Calculated properties

bare cubic TaN(100), distorted, surface Ta atom (bonded to 5 N, and to F of the adsorbate; 0.6 Å below the adsorbate-free surface's top heavy atom; one of 4 alike) beside intact adsorbed MoF6, coverage 0.65 per nm² by PBEsol ΔSCF on r2SCAN+rVV10 geometries (remark: its lab check passed, but had no case like this; the thin slab distorts; the surface is metastable, as it has a lower form; the slab is probably too thin, so it may be 0.4 eV off; its calibration, in a metal, may not carry over; at best metastable, as a reacted form is lower) → Ta 4f7/2 BE (vs. EF, one-point calibration to experiment) 23.93 eV
OH-terminated α-cristobalite SiO2(101) bearing 4.9 single Si–OH groups per square nanometer, Ta atom (in Cl3HTa; bonded to H and 3 Cl, and to 2 O of the surface) of the adsorbed product of the step O-TaCl4* + SiH4 → O-TaHCl3* + SiH3Cl (earlier: TaCl5 binds at O-H and loses Cl as HCl), coverage 0.61 per nm² by PBEsol ΔSCF on r2SCAN+rVV10 geometries (remark: its lab check passed, but had no case like this; its calibration, in a metal, may not carry over; the product may have lower forms; less sure for a transition metal in a compound) → Ta 4f7/2 binding energy (referenced to the vacuum level of the adsorbate-free surface, calibrated to one measured line) 32.05 eV